Calculated properties

RbPbCl3 (space group R-3c) by r2SCAN+SOC → formation enthalpy -1.7 eV per atom
MgLa3Ce3Sn (space group P-4m2) by DFT (PBEsol) → density of states N(E) averaged over approximately EF ± 0.2 eV 2.798 states/eV per atom, spin polarisation near the Fermi level 38.12 %, largest local magnetic moment (spin contribution) 0.786 Bohr magnetons
Pb2Sn2HgS5 (space group Cm), +1.5% biaxial (001) strain at constant perpendicular cell length by PET-OMat-S (machine-learned potential) → strain energy per atom 2.591 meV/atom, ⟨σ∥⟩ (tension positive) 1.004 GPa
Cd2Hg3ZnS6 (space group Cm), at 4 GPa by r2SCAN meta-GGA → average volume per atom 23 Å^3/atom